hydrogen interstitial (H_i) in amorphous Ga-Zn oxide with Ga:Zn = 5:1 (structure 5, 174 atoms per cell) was studied in HSE06 + transition-state theory with r2SCAN prefactors (remark: a learned potential made the glass; the activation energy is too high, to judge by measurements), where its log10 of the defect's diffusivity in cm²/s (at 100 °C, Fermi level at the conduction band minimum, with trapping at charge -1) equals -17.5, its log10 of the defect's diffusivity in cm²/s (at 200 °C, Fermi level at the conduction band minimum, with trapping at charge -1) equals -14.2, its log10 of the defect's diffusivity in cm²/s (at 300 °C, Fermi level at the conduction band minimum, with trapping at charge -1) equals -12.1 and its log10 of the defect's diffusivity in cm²/s (at 400 °C, Fermi level at the conduction band minimum, with trapping at charge -1) equals -10.6. The reaction Si-H* + ZrCl4 → Si-ZrCl3* + HCl (ligand exchange on a hydrogen-ended surface) on Si₀.₅Ge₀.₅(100)-(2×1):H surface (one H per dimer atom) (cell cross-section 1.22 nm² parallel to the surface) was studied in r2SCAN+rVV10 (remark: one random arrangement of the alloy), where its length of the new Zr-Si bond in the product equals 2.67 Å. The reaction Mg* + Cl* + HI(g) → MgI* + HCl(g) at a top Mg atom (originally bonded to 5 Cl) on MgCl2(10-14) (1.56 nm² cell) was studied in rev-vdW-DF2//r2SCAN+rVV10 (remark: not checked against measurements), where its reaction energy of the ligand's uptake equals 0.16 eV. Within TASK, V_O near an interface of HfO₂/SiO₂/Si(001) (0.1 Å into the amorphous HfO2 from interface 2, the first interface of SiO2 with HfO2, at a site bonded to 2 Hf + 1 Si) (remark: one site in one model; one charge is only metastable; the glass itself may hold the carrier; a nearby site is lower; a lower state of another sort isn't counted; not converged with the cell's size; the same calculation in HSE06 missed its lab check) is found to have a transition level above valence band of Si (0/-1) of 1.32 eV. Within optB88-vdW//rev-vdW-DF2, CH₃N(CH₂)CH₃* → CH₃N(CH)CH₃* + H* on Al/Co-terminated CoAl(110) (remark: the same calculation in rev-vdW-DF2 missed its lab check) is found to have an activation barrier from the adsorbed reactant of 0.26 eV. The reaction Hf(NMe2)4 → C8H23HfN4* + H* (by C-H scission; Hf(NMe2)4 = tetrakis(dimethylamido)hafnium) at a full inhibitor layer of trimethoxy(propyl)silane (bound by Si(nPr)(OMe)3 → SiC6H15O3* + ½ H2; 1.9 per nm²) on bare Ru(0001) (1.57 nm² cell) was studied in optB88-vdW//r2SCAN+rVV10 (remark: not checked against measurements), where its transition-state energy (relative to the separated reactants) equals 0.55 eV, its activation barrier (from the adsorbed state) equals 1.50 eV, its shift of the transition-state energy by the inhibitor (inhibited less uninhibited surface, each at its best site) equals 3.27 eV and its reaction energy (from the separated reactants to the adsorbed products) equals -0.15 eV. the gas-phase dissociative ionization e⁻ + GaEtCl → GaEt + Cl⁺ + 2 e⁻ was studied in PBE0-D3(BJ)//ωB97X-D3(BJ) (remark: not checked against measurements), where its thermochemical threshold energy at 0 K equals 16.09 eV. Within ωB97M-V/SMD//B3LYP-D4, the aqueous cleavage of the Ge-Si bond of Ge(OSiH3)(SiH3)2-SiH3 (a cluster model of SiGe under its native oxide) by F⁻ (3 further explicit waters, etchant at 1 mol/L, associative path) (remark: this method missed its lab check; no saddle was found, so a constrained structure stands in for it) is found to have an electronic energy of the first transition state relative to the separated reactants (Ge-F forms) of -18.6 kJ/mol. polar orthorhombic (Pca21) HfO2 ((111) film at +3% biaxial strain, uniform polarization reversal with oxygen crossing the cation planes, through Pbcm) was studied in r2SCAN+rVV10 (remark: this method missed its lab check; real films switch at far lower fields), where its intrinsic coercive field from the path's steepest slope (forward) equals 17.9 MV/cm and its intrinsic coercive field from the path's steepest slope (backward) equals 17.9 MV/cm. Within LAK on r2SCAN geometries, an O atom (bonded to 1 Ga and 2 Zn; 3.69 Å from the defect) at interstitial H (charge -1; as a hydroxyl; nearest metals Zn at 2.4 Å, Zn at 2.4 Å, Zn at 2.6 Å, Zn at 2.7 Å and In at 2.7 Å) in amorphous In-Ga-Zn-O (In:Ga:Zn = 1:3:6) (remark: such values missed their lab check; a learned potential made the glass; it may ionize in a larger cell; metals trap two of the electrons, and in HSE06 such forms are almost never as stable as charge +1) is found to have a quadrupole coupling C_Q of ¹⁷O of 3.06 MHz. MoO2Cl2 adsorbed on a full inhibitor layer of ethanol (bound by EtOH + OH* → C2H5O* + H2O; 4.7 per nm²) on a-Ta₂O₅ (4.7 OH/nm²) (cell footprint 1.27 nm²) was studied in transition-state theory on optB88-vdW//r2SCAN+rVV10 (remark: not checked against measurements; one patch of a glass that a learned potential made; the slab has a lower form; with estimated vibrations), where its Arrhenius activation energy of molecular desorption (400 °C) equals 0.89 eV, its log10 of the rate constant of molecular desorption in s⁻¹ (250 °C) equals 10.3 and its log10 of the rate constant of molecular desorption in s⁻¹ (400 °C) equals 12.2. The reaction [C5H7O2]* + Ru(tmm)(CO)3 → [C5H7O2]Ru(tmm)(CO)2* + CO (Ru(tmm)(CO)3 = tricarbonyl(trimethylenemethane)ruthenium) at a full inhibitor layer of acetylacetone (enol) (bound by Hacac + OH* → C5H7O2* + H2O; 3.6 per nm²) on a-Al₂O₃ (7.2 OH/nm²) (at a gas pressure of 10 Pa, in a 1.11 nm² simulation cell) was studied in transition-state theory on ωB97M-V//r2SCAN+rVV10 (remark: not checked against measurements; an unconfirmed saddle; one patch of a glass that a learned potential made; the slab has a lower form; with estimated vibrations), where its log10 of the net rate per site in s⁻¹, ignoring competing reactions (150 °C) equals -15.0, its log10 of the net rate per site in s⁻¹, ignoring competing reactions (250 °C) equals -12.4 and its log10 of the net rate per site in s⁻¹, ignoring competing reactions (350 °C) equals -10.7. 413 MAX phase AlTi₄N₃ (crystal structure from r2SCAN) was studied in HSE06, where its product ρλ of resistivity and mean free path (constant mean free path, along a) equals 52.6 ×10⁻¹⁶ Ω m², its product ρλ of resistivity and mean free path (constant mean free path, along c) equals 51.9 ×10⁻¹⁶ Ω m² and its product ρλ of resistivity and mean free path (constant mean free path, from the conductivity's mean over directions) equals 52.4 ×10⁻¹⁶ Ω m². Within HSE06 band edges on the r2SCAN+rVV10 line-up, the Mo/o-Hf₀.₅Zr₀.₅O₂/Mo stack in short circuit ((001)-oriented Pca2_1 film, (110)-oriented metal) (8 cation planes thick, ordered alloy, bcc Mo strained to fit the film, abrupt single-domain model, polarization counted from cubic fluorite, with 1 O added for each outermost cation at its top interface, polarized away from the top interface) (remark: this method missed its lab check) is found to have an electron barrier (interface that the polarization points away from) of 2.37 eV, an electron barrier (interface that the polarization points toward) of 1.81 eV, a hole barrier (interface that the polarization points away from) of 3.38 eV and a hole barrier (interface that the polarization points toward) of 3.94 eV. Within ωB97M-V//PBE0-D3(BJ) in PySCF, the gas-phase reaction Zr(CH2tBu)Cl3 → ZrCl3 + CH2tBu (remark: not checked against measurements) is found to have a bond dissociation enthalpy at 298 K of 282.1 kJ/mol. Within harmonic transition-state theory on rev-vdW-DF2, BH₃(a) → BH₂(a) + H(a) on the Ir(111) surface with a preadsorbed fluorine density of 7.8 atoms/nm² (1.03 nm² of surface per periodic cell) (remark: this method missed its lab check on clean surfaces' barriers; no saddle was found on the path) is found to have a log10 of the forward rate constant in s⁻¹ (200 °C) of 10.8, a log10 of the forward rate constant in s⁻¹ (300 °C) of 11.4, a log10 of the forward rate constant in s⁻¹ (400 °C) of 11.8 and a log10 of the backward rate constant in s⁻¹ (300 °C, per site at unit coverages) of 12.5. the gas-phase dissociation Ga(NMe2) → Ga + NMe2 was studied in r2SCAN-D4//ωB97X-D3(BJ) (remark: not checked against measurements), where its bond dissociation energy at 0 K equals 2.98 eV. Within transition-state theory on CCSD(T)//PBE0-D3(BJ), the gas-phase reaction GeH3(NEtMe) → GeH4 + MeN=CHMe (remark: not checked against measurements) is found to have a log10 of the high-pressure rate constant in s⁻¹ (200 °C) of -21.6, a log10 of the high-pressure rate constant in s⁻¹ (300 °C) of -15.4 and a log10 of the high-pressure rate constant in s⁻¹ (400 °C) of -11.1. Within B2GP-PLYP-D3(BJ)//ωB97X-D3(BJ), the Ge + N dissociation channel of the isolated GeN molecule (parent molecule: germanium mononitride) (remark: not checked against measurements; spin-contaminated; an atom's spin-orbit lowering may be too small) is found to have a bond dissociation energy at 0 K of 3.32 eV. Within r2SCAN+rVV10, the band of the bend of OH bonded to Ga (the 2nd highest in wavenumber of 4 such; 2 modes per cell) on hydroxylated β-Ga2O3(010), with 5.8 terminal OH and 5.8 bridging OH per nm² (1.4 nm² cell) (remark: such values missed their lab check in r2SCAN+rVV10; noisy force constants) is found to have a harmonic wavenumber (intensity-weighted mean) of 946 cm-1 and a harmonic wavenumber with D in place of H of 718 cm-1. Within LDA, a 5-layer stack of BN in Ab Ca Ab Ba Ab stacking (stacking listed bottom to top, anions in uppercase) (remark: not checked against measurements; the LDA lacks long-range dispersion) is found to have an interlayer binding energy (per interface) of 10.16 meV/Å². Within a mean-field microkinetic model on RPBE//rev-vdW-DF2 (worse than guessing on published processes), thermal ALD of Al3Ti on Al-terminated Al3Ti(110) from Ti(N(CH3)2)3Cp, then Al(C2H5)3 (doses: 10 Pa for 2 s then 100 Pa for 10 s, with 5 s purges) (remark: this model missed its lab check; the model has no sink for the precursor's carbon, so any that stays limits growth; saturation is unsure, as dense layers rebuild the surface; no growth of Al3Ti; that may be false, as this functional puts deposition too far uphill) is found to have a net Al growth per cycle (200 °C) of 0.00 atoms/nm² and a net Ti growth per cycle (200 °C) of 0.00 atoms/nm². Gd on Mo's site in 2H-MoS2 (space group P63/mmc) was studied in G0W0 from r2SCAN + r2SCAN+rVV10 relaxation energies (remark: not converged with the cell's size; the carriers may be the host's own; a doubtful quasiparticle; not checked against measurements; 4f levels left out), where its transition level above valence band (0/-1) equals 0.18 eV. Within PBE0-D3(BJ) on r2SCAN+rVV10 geometries, the reaction Mg-O + HF → Mg-F + H-O of one molecule with one Mg-O bond in MgSiO₃ (amorphous) (at one 1.86 Å bond selected for a low transition-state energy, attacked Mg coordinated by 5 O, leaving O by 1 Si and 1 Mg, Mg–O–Si angle 148°) (remark: a learned potential made the glass; the molecule falls apart with no barrier; the attacked bond doesn't fully break) is found to have a calculated gap of the cell at Γ (in the product) of 6.40 eV. Within DD-PBE0 on HSE06 geometries, Fe on Zn's site in wurtzite ZnO (space group P63mc) (charge +1, spin 5/2, about C3v symmetry, nucleus: O with 4 Zn at 1.96 to 1.98 Å, 4.95 Å from the atom with the most spin, mean of 9 alike) is found to have an isotropic ¹⁷O hyperfine coupling a of -0.29 MHz, an axial ¹⁷O hyperfine coupling b (A∥ = a + 2b) of -0.18 MHz, a quadrupole coupling eQVzz/h of ¹⁷O of -0.31 MHz and a net spin on the atom (in its Voronoi cell) of 0.003 electrons. Within r2SCAN-D4//ωB97X-D3(BJ), the gas-phase fragmentation of C₂H₄ into two identical CH₂ units (parent molecule: ethylene) (remark: not checked against measurements) is found to have a bond dissociation energy at 0 K of 6.89 eV. gaseous HfCpBr⁺ (doublet, cation of: bromo(cyclopentadienyl)hafnium) was studied in ωB97X-D3(BJ), where its shortest Hf-C distance (center to ligand) equals 2.361 Å, its longest Hf-C distance (center to ligand) equals 2.469 Å, its Hf-Br distance equals 2.429 Å and its Br-Hf-Cp angle equals 127 degrees. Within rev-vdW-DF2, Si adatom on the Rh(211) surface with an initial Si areal density of 20.6 nm⁻² (1.07 nm² of surface per periodic cell) (remark: this method missed its lab check on clean surfaces; the surface itself rearranges; the layer rearranges into a lower form than its reference; an adsorbed state may be short-lived; the layer has a lower arrangement that the search missed) is found to have a formation energy (against SiH4(g) and H2(g)) of 0.03 eV and a change in adsorption energy from the clean surface (positive if weaker) of 2.50 eV. Dy-substituted wurtzite AlN (16.7% cation-site substitution) (no applied stress, one SQS realization with cell contents Al₄₀Dy₈N₄₈) was studied in r2SCAN+rVV10 (remark: this method missed its lab check), where its optical permittivity perpendicular to c equals 4.77 and its optical permittivity along c equals 4.90. Within r2SCAN + a Boltzmann size-effect model, CrB-type MoB ((001) surface orientation, [100] transport direction, no grain boundaries, purely diffuse surface scattering) (remark: not checked against measurements; its bulk resistivity comes from a calculation that missed its lab check) is found to have a thin-film resistivity at 295 K (5 nm thick) of 29.3 μΩ cm, a thin-film resistivity at 295 K (10 nm thick) of 22.7 μΩ cm and a thin-film resistivity at 295 K (20 nm thick) of 19.3 μΩ cm. gaseous MoO2(NEt2) (name: (diethylamido)dioxomolybdenum) was studied in ωB97X-D3(BJ), where its zero-point energy equals 3.981 eV. Tricarbonyl(trimethylenemethane)ruthenium adsorbed on a-SiO₂ substrate with 4.1 Si-CH₃ sites per square nanometre (at a gas pressure of 10 Pa, in a 1.45 nm² simulation cell) was studied in transition-state theory on r2SCAN+rVV10 (remark: not checked against measurements; one patch of a glass that a learned potential made; the slab may have a lower form), where its log10 of the equilibrium fractional coverage by the intact molecule, ignoring reactions (250 °C) equals -8.5.